AuPt6Ni2 in No. 12 by r2SCAN → average Bader volume per Ni atom 10.4 Å^3, average Bader volume per Pt atom 16.1 Å^3, average Bader volume per Au atom 16.0 Å^3
PtCu4O5 in No. 10 by r²SCAN+U → average Bader volume per Cu atom 10.6 Å^3, average Bader volume per Pt atom 16.8 Å^3, average Bader volume per O atom 10.6 Å^3
RhNa3Cl6 in No. 163 by r2SCAN → average Bader volume per Na atom 9.4 Å^3, average Bader volume per Rh atom 13.3 Å^3, average Bader volume per Cl atom 32.3 Å^3
In3Ag5Ba2 in No. 72 by r2SCAN → average Bader volume per Ba atom 28.4 Å^3, average Bader volume per Ag atom 25.8 Å^3, average Bader volume per In atom 25.9 Å^3
PrLi3As2 in No. 164 by r2SCAN → average Bader volume per Li atom 3.6 Å^3, average Bader volume per Pr atom 21.6 Å^3, average Bader volume per As atom 40.1 Å^3
GaRuCoHf in No. 216 by r2SCAN → average Bader volume per Hf atom 12.2 Å^3, average Bader volume per Co atom 13.7 Å^3, average Bader volume per Ru atom 18.3 Å^3, average Bader volume per Ga atom 12.8 Å^3
Nb4PdCo2Se12 in No. 12 by r²SCAN+rVV10 → average Bader volume per Co atom 11.2 Å^3, average Bader volume per Pd atom 18.6 Å^3, average Bader volume per Nb atom 13.0 Å^3, average Bader volume per Se atom 26.0 Å^3
C3H4FeO5 in No. 7 by r²SCAN+U+rVV10 → average Bader volume per Fe atom 9.9 Å^3, average Bader volume per H atom 5.7 Å^3, average Bader volume per C atom 6.2 Å^3, average Bader volume per O atom 14.9 Å^3